Calculated properties

Calculations on tetragonal KZn₂AlS₄ (I4̄2m) with PET-MAD-S 1.6+D3(BJ) (machine-learned potential) yield a C<sub>44</sub> of 23.85 GPa, a Poisson's ratio (Voigt–Reuss–Hill average) of 0.358, a longitudinal sound speed in the polycrystalline material of 4.697 km/s, a polycrystalline shear wave velocity of 2.208 km/s and an elastic-constant Debye temperature T<sub>D</sub> of 265.6 K. Calculations on Mg<sub>2</sub>In<sub>2</sub>O<sub>5</sub> (R3m) (+3% uniaxial strain along [0001]) with r2SCAN+D3(BJ) yield a ⟨ε<sub>∞</sub>⟩ of 3.661, a directionally averaged long-wavelength refractive index of 1.913 and an extraordinary minus ordinary refractive index of -0.050. Calculations on K<sub>2</sub>Li<sub>2</sub>ZrTe<sub>4</sub> (C222) with DD-RSH-CAM yield a calculated band gap of 2.84 eV. With r2SCAN meta-GGA, we obtain for Mo<sub>7</sub>Cu (P4/mmm) (on the lattice of Mo7Ag) a mean nearest-neighbor separation of 2.734 angstrom and an average distance from the Cu site to its 14 nearest neighbors of 2.929 angstrom. Calculations on LaYInZn (F-43m) with PET-OMat-S (machine-learned potential) (remark: without LO-TO splitting) yield a highest optical phonon frequency at Γ of 128 cm⁻¹. With SevenNet-0+D3(BJ) (machine-learned potential), we obtain for Pb<sub>3</sub>Zr<sub>2</sub>SnO<sub>9</sub> (P3m1) (remark: without LO-TO splitting) a highest optical phonon frequency at Γ of 770 cm⁻¹. With r2SCAN+rVV10, we obtain for Pb2FeNbO6 (P4/mmm) a mean atomic volume of 12.7 A^3/atom. With HSE06 hybrid DFT, we obtain for Zr<sub>2</sub>NbMoC<sub>3</sub> (R3m) a formation enthalpy of -0.59 eV per atom. With r2SCAN meta-GGA, we obtain for NaBaAgSnTe<sub>4</sub> (I-4) a CBM effective mass of 0.91 m₀. Calculations on Sc<sub>3</sub>Zn<sub>2</sub>Ga (P-3m1) (+0.8% biaxial strain in the (0001) plane) with v2-sregTM yield an electronic density of states near the Fermi level (within about 0.2 eV) of 0.748 states/eV per atom. Calculations on MoRuRhPt (Pmmm) with DFT (PBEsol) (remark: without LO-TO splitting) yield a highest optical phonon frequency at Γ of 206 cm⁻¹. With r2SCAN meta-GGA, we obtain for SnPbGe<sub>3</sub>Si<sub>3</sub> (Pm) (-0.8% biaxial strain in the (001) plane) (remark: without LO-TO splitting) a highest optical phonon frequency at Γ of 370 cm⁻¹. Calculations on MgAl2Se4 (P-42m) with MS2 yield a CBM effective mass of 0.25 m₀. Calculations on Cd<sub>2</sub>SnPbGe<sub>2</sub>P<sub>2</sub>As<sub>2</sub> (P1) with r2SCAN meta-GGA yield a lowest optical phonon frequency at Γ (imaginary shown as negative) of 37.02 cm⁻¹. With DFT (PBEsol), we obtain for ZrIrAgAl (F-43m) a lowest optical phonon frequency at Γ (imaginary shown as negative) of 77.15 cm⁻¹. Calculations on HfSeH<sub>2</sub> (R3m) with RPA@r2SCAN yield a formation enthalpy of -0.81 eV per atom.